First-principles data

ωB97X-D3(BJ) run on the transition state of the gas-phase ligand exchange BBr3 + SiCl(CH3)3 → BBr2Cl + SiBr(CH3)3, singlet path finished: r(Si–Br) for the bond being formed = 2.70 Å, Mayer bond order of the incipient Si···Br bond = 0.47